formula  symmetry  system  method  remark  result
splitting of a free TaH$_{4}$ molecule into neutral TaH$_{3}$ and H fragments  -  -  ωB97M-V//ωB97X-D3(BJ)  not checked against measurements  bond dissociation energy at 0 K 3.05 eV
reaction Ir(MeCp)(cod)(g) + 14 (CH3)2NNH2(g) → Ir(s) + 14 CH3NCH2(g) + 14 HCN(g) + 47/2 H2(g)  -  cod: 1,5-cyclooctadiene  r2SCAN+rVV10//rev-vdW-DF2  this method missed its lab check, putting depositions too far uphill  electronic reaction energy 29.96 eV; reaction free energy with each gas at 1 bar (200 °C) -2.52 eV; reaction free energy with each gas at 1 bar (300 °C) -7.85 eV; reaction free energy with each gas at 1 bar (400 °C) -13.27 eV
CO⁺ + GeCl$_{2}$ + 2e⁻ fragmentation channel of gas-phase GeCl$_{2}$(CO) under electron impact  -  -  CCSD(T)//ωB97X-D3(BJ)  not checked against measurements  thermochemical threshold energy at 0 K 14.09 eV
AlB2-type NbB$_{2}$  -  -  rev-vdW-DF2  -  shortest B-B distance 1.790 Å; shortest B-Nb distance 2.444 Å; shortest Nb-Nb distance 3.101 Å
α-Al2O3  R-3c  Ge on Al's site next to interstitial H, charge -1, spin 1/2, about C3 symmetry, nucleus: Al with 6 O at 1.80 to 1.99 Å, 3.83 Å from the atom with the most spin, mean of 3 alike  DD-PBE0 on HSE06 geometries  the isotropic part lacks core polarization  isotropic ²⁷Al hyperfine coupling a 3.54 MHz; axial ²⁷Al hyperfine coupling b (A∥ = a + 2b) 0.55 MHz
GaF3(01-12) at its fivefold site  -  reaction Ga(acac)2* + F* + Hacac(g) → Ga(acac)3* + HF(g) at a top Ga atom (originally bonded to 5 F), 2.01 nm² cell  RPBE//r2SCAN+rVV10  not checked against measurements; a state may be metastable  reaction energy of the ligand's uptake 1.57 eV
an isolated pair of neutral He and In atoms  -  lowest electronic state found, head-on collision, by centre-of-mass energy  scalar-relativistic Hartree-Fock  not checked against measurements  distance of closest approach (at 1 eV) 1.920 Å; distance of closest approach (at 3 eV) 1.550 Å; distance of closest approach (at 10 eV) 1.212 Å; distance of closest approach (at 30 eV) 0.944 Å; distance of closest approach (at 100 eV) 0.662 Å; distance of closest approach (at 300 eV) 0.4522 Å
wurtzite Al$_{0.75}$Sc$_{0.25}$N alloyed with Mg at 4.17% of the metal sites and O at 4.17% of the non-metal sites  -  σ = 0, monodomain, single SQS configuration, Al$_{34}$Sc$_{12}$Mg$_{2}$N$_{46}$O$_{2}$  r2SCAN+rVV10  not checked against measurements  piezoelectric constant e33 2.34 C/m²; piezoelectric constant e31 -0.76 C/m²; piezoelectric constant e15 -0.29 C/m²; piezoelectric constant e31,f of a clamped film -2.04 C/m²
splitting of a free AlOBr molecule into neutral AlBr and O fragments  -  -  ωB97M-V//ωB97X-D3(BJ)  not checked against measurements  bond dissociation energy at 0 K 4.20 eV
(100) surface of Si$_{0.5}$Ge$_{0.5}$ in the 2×1 reconstruction with one H at each end of every dimer  -  etch step (*Ge)Si(OH)3 + H2O(g) → *GeH + Si(OH)4(g) (H2O breaking the last Si-Ge back bond; once the site has reacted with 2 H2O), initial d(Si-O) = 1.63, 1.64, 1.64 Å and d(Si-Ge) = 2.39 Å at the reacting Si, 2.39 Å bond broken, cell area 1.22 nm²  transition-state theory on HSE06-D3(BJ)//r2SCAN+rVV10 with a ωB97M-V cluster correction  r2SCAN+rVV10 missed its lab check on barriers; one random arrangement of the alloy  log10 of the rate of crossing the barrier in s⁻¹ (from the gas at 1 Torr, per free site, 25 °C) -12.9; log10 of the rate of crossing the barrier in s⁻¹ (from the gas at 1 Torr, per free site, 250 °C) -6.7; log10 of the rate of crossing the barrier in s⁻¹ (from the gas at 1 Torr, per free site, 600 °C) -3.4; log10 of the rate constant of crossing the barrier in s⁻¹ (from the adsorbed state, 25 °C) -8.8; log10 of the rate constant of crossing the barrier in s⁻¹ (from the adsorbed state, 250 °C) -0.1; log10 of the rate constant of crossing the barrier in s⁻¹ (from the adsorbed state, 600 °C) 4.4
SiH3 adsorbed on Si-terminated NiSi2(111) precovered with 3.3 (EtCp) per nm²  -  periodic surface cell of 1.54 square nanometres  rev-vdW-DF2  this method missed its lab check on clean surfaces; the layer has a lower arrangement that the search missed; the search may have missed a lower arrangement of the layer  formation energy (against SiH4(g) and H2(g)) -0.16 eV
F-terminated α-cristobalite SiO$_{2}$(101) (4.9 F nm⁻²)  -  etch step (*O)2SiF2 + ClF3(g) → (*O)SiF3 + *OClF2 (ClF3 breaking the Si-O back bond; once the site has reacted with 1 HF), lateral cell size: 1.63 nm²  HSE06-D3(BJ)//r2SCAN+rVV10 with a CCSD(T) cluster correction  r2SCAN+rVV10 missed its lab check on barriers; a lower path may exist  activation barrier (from the adsorbed state) 0.93 eV; transition-state energy (relative to the separated reactants) 0.65 eV; overall barrier (largest rise from any state to a later one) 1.07 eV